DFT results

- Tc2Al (I4/mmm): r2SCAN net magnetic moment μ 0.00 μB/atom
- CuLu3O5 (No. 165): r2SCAN net magnetic moment μ 0.00 μB/atom
- HfTa2O7 (P63/m): r²SCAN+rVV10 net magnetic moment μ 0.00 μB/atom
- Cu3V5Nb2 (No. 25): r2SCAN net magnetic moment μ 0.00 μB/atom
- Cu2NiZr (No. 63): r2SCAN net magnetic moment μ 0.00 μB/atom
- PdNi8 (No. 139): r2SCAN net magnetic moment μ 0.71 μB/atom
- Ta3N4 (No. 63): r2SCAN net magnetic moment μ 0.00 μB/atom
- La3BaAs3S (No. 129): r2SCAN net magnetic moment μ 0.00 μB/atom
- iron(II) sulfide (FeS) (No. 136): r²SCAN+rVV10 net magnetic moment μ 0.00 μB/atom
- vanadium sesquioxide (V2O3) (No. 70): r2SCAN net magnetic moment μ 0.00 μB/atom
- Mo9Si (P63/mmc): r2SCAN net magnetic moment μ 0.00 μB/atom
- Ni2TaSi (Pmc21): r2SCAN net magnetic moment μ 0.00 μB/atom
- distrontium cuprate (Sr2CuO3) (No. 71): r2SCAN net magnetic moment μ 0.00 μB/atom
- CuFe2Ge (No. 194): r2SCAN net magnetic moment μ 1.39 μB/atom
- cesium selenide (Cs2Se) (No. 225): r2SCAN net magnetic moment μ 0.00 μB/atom
- MgSm2S4 (No. 227): r2SCAN (remark: 4f moments left out) net magnetic moment μ 0.00 μB/atom
- Hf3Al2N5 (No. 156): r2SCAN (remark: the magnetic order is undecided) net magnetic moment μ 0.00 μB/atom
- ZrScCoO5 (No. 61): r²SCAN+U net magnetic moment μ 0.00 μB/atom
- Mo2Fe3LiO8 (No. 12): r²SCAN+U net magnetic moment μ 0.00 μB/atom
- MnAlBO5 (P-1): r²SCAN+U net magnetic moment μ 0.00 μB/atom
- Mg2CdTe3 (Cc): r²SCAN+rVV10 net magnetic moment μ 0.00 μB/atom
- ZrAlLaO5 (No. 2): r2SCAN net magnetic moment μ 0.00 μB/atom
- Li2BeO2 (P2): r2SCAN net magnetic moment μ 0.00 μB/atom
- Nb2ScMgN5 (No. 10): r2SCAN net magnetic moment μ 0.00 μB/atom
- Ga2ScN3 (No. 31): r2SCAN net magnetic moment μ 0.00 μB/atom
- CrMg5As4 (No. 6): r²SCAN+rVV10 net magnetic moment μ 0.40 μB/atom
- Nd2PdPb (Pm): r2SCAN (remark: 4f moments left out) net magnetic moment μ 0.00 μB/atom
- V6MgS12 (No. 11): r2SCAN (remark: the magnetic order is undecided) net magnetic moment μ 0.42 μB/atom
- Ti3CTe (No. 63): r²SCAN+rVV10 net magnetic moment μ 0.00 μB/atom
- MoAgPO4F2 (No. 82): r²SCAN+rVV10 net magnetic moment μ 0.00 μB/atom
- NbO4SeF (No. 19): r²SCAN+rVV10 net magnetic moment μ 0.00 μB/atom
- Sn3TiSb5 (No. 28): r²SCAN+rVV10 net magnetic moment μ 0.00 μB/atom